{"formula": "HgAg₃", "sg": "Pm3̄m", "case": "on the lattice of Ti3Hg", "xc": "PBE", "bulk modulus K [GPa]": 118}
{"formula": "hexagonal BN", "case": "at 3 GPa", "xc": "GFN1-xTB (tight binding)", "bulk modulus K [GPa]": 164, "observed": "BN (h-BN, P63/mmc) at ambient pressure: bulk modulus = 36 GPa"}
{"formula": "RuPd₃Ge₂Si₂", "sg": "Pm", "xc": "MACE-MPA-0 (machine-learned potential)", "bulk modulus K [GPa]": 138}
{"formula": "face-centered cubic Ti", "xc": "SevenNet-l3i5 (machine-learned potential)", "bulk modulus K [GPa]": 111, "observed": "Ti (P63/mmc): bulk modulus = 105.1 GPa (isothermal)"}